Calculated properties

orthorhombic ordered Ge0.375Si0.625 (space group Amm2, no. 38), ε_[010] = -1.6%, uniaxial | PBEsol | theoretical E_gap 0.21 eV
Pt5Ni3Ge2Si6 (space group Pm), +1.5% uniaxial strain along [100] | r2SCAN | theoretical E_gap 0.00 eV